Computed values

Within MACE-MPA-0 (machine-learned potential), ordered Cs0.25Rb0.75GdS2 (No. 166) is found to have a wavenumber of the lowest-lying optical phonon at the Brillouin zone centre (negative if imaginary) of 54.21 1/cm.
Within MACE-MPA-0 (machine-learned potential), scandium bismuth sulfide (Sc2BiS) (No. 166) is found to have a wavenumber of the lowest-lying optical phonon at the Brillouin zone centre (negative if imaginary) of 112.3 1/cm.
Within SevenNet-l3i5 (machine-learned potential), MnFePtNi9 intermetallic (No. 99) is found to have a wavenumber of the lowest-lying optical phonon at the Brillouin zone centre (negative if imaginary) of 84.68 1/cm.
Within PET-OMat-S (machine-learned potential), Ti2W2AgCu5 intermetallic (No. 99) is found to have a wavenumber of the lowest-lying optical phonon at the Brillouin zone centre (negative if imaginary) of -68.23 1/cm.
Within SevenNet-l3i5 (machine-learned potential), CdMg4SeTe4 (Imm2) is found to have a wavenumber of the lowest-lying optical phonon at the Brillouin zone centre (negative if imaginary) of 33.26 1/cm.
potassium lithium thallium arsenide (KLiTlAs) (No. 160) was studied in PBEsol+D3(BJ), where its wavenumber of the lowest-lying optical phonon at the Brillouin zone centre (negative if imaginary) equals 90.43 1/cm.
Within PET-OMat-S (machine-learned potential), Fe2RuMn3Ni2 intermetallic (No. 160) is found to have a wavenumber of the lowest-lying optical phonon at the Brillouin zone centre (negative if imaginary) of 49.76 1/cm.
Ag1 Gd1 O1 Se1 (No. 129) was studied in r2SCAN meta-GGA, where its wavenumber of the lowest-lying optical phonon at the Brillouin zone centre (negative if imaginary) equals 31.27 1/cm.
Within MACE-MPA-0 (machine-learned potential), BaRh3Cu2 (P6/mmm) is found to have a wavenumber of the lowest-lying optical phonon at the Brillouin zone centre (negative if imaginary) of 75.91 1/cm.
Fe2IrAl3 intermetallic (No. 123) was studied in PET-OMat-S (machine-learned potential), where its wavenumber of the lowest-lying optical phonon at the Brillouin zone centre (negative if imaginary) equals 121.3 1/cm.
Within MACE-MPA-0 (machine-learned potential), ordered Cd0.75Zn0.25S0.5Te0.5 (No. 6) is found to have a wavenumber of the lowest-lying optical phonon at the Brillouin zone centre (negative if imaginary) of 34.61 1/cm.
Mn1 O8 Rh2 Se1 (No. 10) was studied in MACE-MPA-0 (machine-learned potential) (remark: doubtful), where its wavenumber of the lowest-lying optical phonon at the Brillouin zone centre (negative if imaginary) equals 92.63 1/cm.
Within MACE-MPA-0 (machine-learned potential), ordered HgMnS0.5Te1.5 (No. 47) is found to have a wavenumber of the lowest-lying optical phonon at the Brillouin zone centre (negative if imaginary) of -51.92 1/cm.
C3 Ge7 Si2 (No. 156) was studied in PET-OMAD-S (machine-learned potential), where its wavenumber of the lowest-lying optical phonon at the Brillouin zone centre (negative if imaginary) equals 37.28 1/cm.
Within PET-OMat-S+D3(BJ) (machine-learned potential), C1 Cl1 N1 (No. 59) (pressure: 4.5 GPa) is found to have a wavenumber of the lowest-lying optical phonon at the Brillouin zone centre (negative if imaginary) of 99.48 1/cm.
hafnium niobium antimonide (Hf2NbSb) (No. 40) was studied in PET-OMAD-S (machine-learned potential), where its wavenumber of the lowest-lying optical phonon at the Brillouin zone centre (negative if imaginary) equals 81.44 1/cm.